DFT results

compound, space group, case, functional, thermopower at room temperature for a doping level of 1e+18 cm⁻³ [μV/K], thermopower at room temperature for a doping level of 1e+19 cm⁻³ [μV/K], thermopower at room temperature for a doping level of 1e+20 cm⁻³ [μV/K], thermopower at room temperature for a doping level of 1e+21 cm⁻³ [μV/K]
PO₂F, "P2₁2₁2₁, No. 19", holes in the valence band, HSE06 with spin–orbit coupling, 768, 569, 372, 182
LaAuO, "P4/nmm, No. 129", conduction-band electrons, HSE06 with spin–orbit coupling, -518, -322, -126, -14